DFT results

Within OFR2, monoclinic HfS4Se2Ti2 (Cm) (at 2 GPa) (remark: doubtful: the gap is so narrow that the bands may be crossed or inverted) is found to have a calculated band gap of 0.1 eV.
tetragonal Cs2HI (P4/mbm) (+1% biaxial strain in the (001) plane) was studied in HSE06@PBE, where its calculated band gap equals 3.8 eV.
Pt4Pd4Ga (I4/mmm) (on the lattice of Pt4Ni4Ga) was studied in DFT-HSE06, where its calculated band gap equals 0.0 eV.
Within DD-r²SCANH, monoclinic BaMg2O7Si2 (C2/c) (-2% uniaxial strain along [100]) is found to have a calculated band gap of 8.7 eV.
Within evGW@r²SCAN, trigonal Ga3In5SSe7 (P3m1) (+2.4% biaxial strain in the (0001) plane) is found to have a calculated band gap of 1.2 eV.
Within DFT-HSE06, Mg2ZnHgTe4 (Pm) is found to have a calculated band gap of 1.9 eV.
Within DFT-PBEsol, tetragonal BiO2Sm2 (I4/mmm) (on the lattice of La2BiO2) is found to have a calculated band gap of 0.0 eV.
Within DFT-HSE06, Y4Zn4AlPb (P4/m) (-1.6% biaxial strain in the (100) plane) is found to have a calculated band gap of 0.0 eV.
Within DFT (LDA), CsLaSi2O6 (P4/mmm) is found to have a calculated band gap of 1.4 eV.
MgCu2TiTe4 (I-4) was studied in DFT-HSE06, where its calculated band gap equals 1.4 eV.
tetragonal Ba2Cl2CuO2 (I4/mmm) was studied in LAK, where its calculated band gap equals 0.0 eV.
Within HSEsol, tetragonal AgAlNaS4Tl (I-4) is found to have a calculated band gap of 2.1 eV.